Calculated properties

compound & symmetry & system & method & remark & result \\
\hline
TaVO$_5$ & P2$_1$/m & +3.6% biaxial (001) strain at constant perpendicular cell length & PBE+D3(BJ) & doubtful & m$_e$* 2.00 m₀ \\
RbTiSSe & Pmm2 & - & LDA & - & magnetic moment per atom 0.23 μB per atom \\